First-principles data

Compound & Space group & System & Functional & Average DOS within approximately ±0.4 eV of the Fermi level [states/eV per atom] \\
\hline
Ca$_2$PtPd$_3$Al$_4$ & P$\bar{4}$m2, No. 115 & neutral Al vacancy (site 3 of 3), 30-atom host supercell & DFT-r2SCAN & 0.418 \\